Zr2IClBr4 [Pm, monoclinic] was studied in rev-vdW-DF2, where its average DOS within approximately ±0.2 eV of the Fermi level equals 0.423 states/eV per atom.
MgSnBr6 [R-3, rhombohedral] (+3% biaxial strain in the (0001) plane) was studied in r2SCAN meta-GGA, where its static dielectric constant ε0 equals 12.
Within r2SCAN meta-GGA, Cu2GaBTe4 [I-4, tetragonal] (+0.5% uniaxial strain along [100]) is found to have a calculated Eg of 1.0 eV.
Na2Li2TiO4 [C2/m, monoclinic] (on the lattice of Na2Li2HfO4) was studied in DFT (PBEsol), where its lowest optical phonon frequency at Γ (imaginary shown as negative) equals -233.9 cm⁻¹, its average ε∞ equals 3.711 and its directionally averaged long-wavelength refractive index equals 1.927.
Within HISS, La2AsTe [P4/mmm, tetragonal] is found to have a lowest optical phonon frequency at Γ (imaginary shown as negative) of 64.78 cm⁻¹.
CsMgCuSe2 [Cmme, orthorhombic] was studied in HSE06 hybrid DFT, where its a-axis length equals 6.537 Å, its b lattice parameter equals 14.78 Å, its c-axis length equals 6.125 Å, its mass density equals 4.250 g/cc, its mean nearest-neighbor separation equals 2.632 Å and its mean Cu–neighbor distance (2 nearest neighbors) equals 2.285 Å.
Within r2SCAN meta-GGA, Pd2Ni4ZnCd5 [I4/mmm, tetragonal] is found to have an atomic volume of 15 Å³/atom.
Within DFT (PBEsol), InBiO4 [Cmcm, orthorhombic] (remark: without LO-TO splitting) is found to have a highest phonon wavenumber at q = 0 (without LO–TO splitting) of 650 cm⁻¹.